{"compound": "Ti₄ZnCoN₂", "space_group": "No. 38", "system": "under biaxial strain of +2.4% in the (010) plane", "method": "PBEsol", "maximum first-shell bond length around titanium [Å]": 2.134, "lattice strain perpendicular to the (010) planes [%]": -1.155}
{"compound": "Be₄ZrTi", "space_group": "No. 71", "method": "r2SCAN", "maximum first-shell bond length around titanium [Å]": 3.067}
{"compound": "Hf₂TiZr₆Ag₃", "space_group": "No. 65", "system": "under biaxial strain of -1.5% in the (001) plane", "method": "r2SCAN", "maximum first-shell bond length around titanium [Å]": 3.087, "lattice strain perpendicular to the (001) planes [%]": 1.802}
{"compound": "TiSnS₃Se", "space_group": "No. 6", "system": "at 8 GPa", "method": "rVV10", "maximum first-shell bond length around titanium [Å]": 2.586, "relative volume change [%]": -13.21}
{"compound": "Ti₂NbV₂Fe", "space_group": "No. 12", "system": "under biaxial strain of -1.5% in the (100) plane", "method": "r2SCAN", "maximum first-shell bond length around titanium [Å]": 3.135, "lattice strain perpendicular to the (100) planes [%]": 1.567}
{"compound": "B19 TiPt", "space_group": "No. 51", "system": "under biaxial strain of -2% in the (001) plane", "method": "r2SCAN", "maximum first-shell bond length around titanium [Å]": 2.965, "lattice strain perpendicular to the (001) planes [%]": 1.564}
{"compound": "Ti₅VNiPd", "space_group": "No. 25", "method": "r2SCAN", "maximum first-shell bond length around titanium [Å]": 3.043}
{"compound": "HfTi₂N₂", "space_group": "No. 71", "system": "at 7.5 GPa", "method": "r2SCAN", "maximum first-shell bond length around titanium [Å]": 2.082, "relative volume change [%]": -3.276}
{"compound": "TiNiGe", "space_group": "Pnma", "method": "r2SCAN", "maximum first-shell bond length around titanium [Å]": 2.984}
{"compound": "Ti₃MoSi₂", "space_group": "No. 42", "system": "under uniaxial strain of +2% in the [010] direction", "method": "r2SCAN", "maximum first-shell bond length around titanium [Å]": 3.278, "average lateral strain [%]": -0.452}